At the HSE06@PBE level, Ba2NH [R-3m] (+0.5% biaxial strain in the (0001) plane) shows a theoretical smallest direct gap of 2.337 eV.

According to HSE06 hybrid DFT, zinc-blende AlAs [F-43m] has a theoretical smallest direct gap of 2.849 eV. In the lab, it shows a smallest direct gap of 2.95 eV (cubic).

According to HSE06 hybrid DFT, 2H-ZnS ((0001)-plane biaxial strain: +3%, cell clamped out of plane) has a theoretical smallest direct gap of 3.271 eV. In the lab, unstrained ZnS (2H, P63mc) shows a band gap of 3.91 eV (2 K, gap at Gamma).

According to PBE+D4, zinc blende BeTe has a theoretical smallest direct gap of 3.593 eV. As measured, BeTe (F-43m) has a smallest direct gap of 4.1 eV (298 K).

According to PBE0@PBE, rock salt NaF [Fm-3m, no. 225] (-3% strain applied along the [110] axis) has a theoretical smallest direct gap of 9.299 eV. Measurements on unstrained NaF (Fm-3m) find a band gap of 11.5 eV.

At the r2SCAN meta-GGA level, cubic ScN ((001)-plane biaxial strain: -3.6%, cell clamped out of plane) (remark: doubtful: the gap is so narrow that the bands may be crossed or inverted) shows a theoretical smallest direct gap of 1.063 eV. As measured, unstrained ScN (rock-salt, Fm-3m) has a smallest direct gap of 2.1 eV.

According to HSE06+D3(BJ), hexagonal InN (under 10 GPa pressure) has a theoretical smallest direct gap of 1.007 eV. In experiments on InN (P63mc) at ambient pressure, the band gap is 0.67 eV.

According to r2SCAN meta-GGA, B₂NP [P3m1, no. 156] (+1.6% strain applied along the [1-100] axis) has a theoretical smallest direct gap of 0.905 eV.